compound & system & theory & remark & result \\
\hline
hydrogenated amorphous silicon carbide (SiC:H) with 42% H (modelled as Si40C44H60) & reaction Si-CH3 + NH3 → Si-NH2 + CH4 of one molecule with one Si-CH3 bond, at one 1.88 Å bond picked as typical, with the attacked Si bonded to 4 C, and the leaving C to 3 H and 1 Si at angles of 106°, 108° and 120° to the bond & PBE0-D3(BJ) on r2SCAN+rVV10 geometries & the glass is a bond-switching model & computed gap of the cell at Γ (before the molecule comes) 4.47 eV; computed gap of the cell at Γ (with the molecule beside it, before it reacts) 4.45 eV; computed gap of the cell at Γ (at the transition state) 4.23 eV; computed gap of the cell at Γ (in the product) 4.46 eV \\
SiO$_2$ (amorphous, low density) & reaction Si-O + HF → Si-F + H-O of one molecule with one Si-O bond, at one 1.62 Å bond picked as typical, with the attacked Si bonded to 4 O, and the leaving O to 2 Si at an angle of 125° to the bond & PBE0-D3(BJ) on r2SCAN+rVV10 geometries & the glass is a bond-switching model & computed gap of the cell at Γ (before the molecule comes) 8.24 eV; computed gap of the cell at Γ (with the molecule beside it, before it reacts) 8.23 eV \\
Al$_3$O$_3$N (amorphous) & reaction Al-O + H2O → Al-OH + H-O of one molecule with one Al-O bond, at one 1.74 Å bond picked for a low transition state, with the attacked Al bonded to 3 O and 1 N, and the leaving O to 3 Al at angles of 117° and 126° to the bond & r2SCAN+rVV10 & a learned potential made the glass & computed gap of the cell at Γ (before the molecule comes) 3.90 eV; computed gap of the cell at Γ (with the molecule beside it, before it reacts) 4.03 eV \\
OSG (SiCOH) with one methyl group per three Si atoms (modeled as Si$_{30}$C$_{10}$O$_{55}$H$_{30}$) & reaction Si-O + NH3 → Si-NH2 + H-O of one molecule with one Si-O bond, at one 1.62 Å bond picked for a low transition state, with the attacked Si bonded to 4 O, and the leaving O to 2 Si at an angle of 122° to the bond & PBE0-D3(BJ) on r2SCAN+rVV10 geometries & the glass is a bond-switching model; the starting state may be no true minimum & computed gap of the cell at Γ (with the molecule beside it, before it reacts) 6.79 eV \\
Ta$_3$N$_5$ (amorphous) & reaction Ta-N + HF → Ta-F + H-N of one molecule with one Ta-N bond, at one 1.91 Å bond picked for a low product, with the attacked Ta bonded to 4 N, and the leaving N to 3 Ta at angles of 109° and 133° to the bond & PBE0-D3(BJ) on r2SCAN+rVV10 geometries & a learned potential made the glass & computed gap of the cell at Γ (before the molecule comes) 3.05 eV \\
amorphous Si$_{36}$N$_{22}$C$_{28}$H$_{54}$ (SiCN:H, [H] = 39 at.%) & reaction Si-C + HBr → Si-Br + H-C of one molecule with one Si-C bond, at one 1.87 Å bond picked as typical, with the attacked Si bonded to 1 N and 3 C, and the leaving C to 2 H and 2 Si at angles of 105°, 113° and 117° to the bond & r2SCAN+rVV10 & the glass is a bond-switching model; the highest of 2 saddles & computed gap of the cell at Γ (at the transition state) 2.40 eV \\
GeS$_2$ (amorphous) & reaction Ge-S + H2O → Ge-OH + H-S of one molecule with one Ge-S bond, at one 2.14 Å bond picked for a low transition state and for a low product, with the attacked Ge bonded to 3 S, and the leaving S to 2 Ge at an angle of 100° to the bond & r2SCAN+rVV10 & a learned potential made the glass & computed gap of the cell at Γ (before the molecule comes) 1.50 eV; computed gap of the cell at Γ (with the molecule beside it, before it reacts) 1.86 eV \\
a-SiO$_2$ with OH:Si = 1:6 (Si$_{36}$O$_{75}$H$_6$ cell) & reaction Si-OH + HF → Si-F + H2O of one molecule with one Si-OH bond, at one 1.61 Å bond picked as typical, with the attacked Si bonded to 4 O, and the leaving O to 1 H and 1 Si at an angle of 124° to the bond & PBE0-D3(BJ) on r2SCAN+rVV10 geometries & the glass is a bond-switching model & computed gap of the cell at Γ (before the molecule comes) 8.20 eV; computed gap of the cell at Γ (with the molecule beside it, before it reacts) 8.26 eV; computed gap of the cell at Γ (in the product) 8.23 eV \\